Simulation summary

SevenNet-l3i5 (machine-learned potential) predicts that MoSe2 [Pa-3] has a volume of 20.2 Å³ per atom.
PET-OMat-S (machine-learned potential) predicts that the (010) facet of HfIn2 intermetallic [No. 65] (6.7 Å slab) has a surface energy of 1.09 J/m².